{"formula": "EuSO3", "sg": "P21/m, monoclinic", "xc": "r2SCAN+rVV10", "remark": "the magnetic order is undecided", "maximum atomic magnetic moment μ_max [Bohr magnetons]": 6.79, "magnetisation μ0M [T]": 1.20, "energy of the lowest non-ferromagnetic order relative to the ferromagnetic state [meV per magnetic atom]": 1}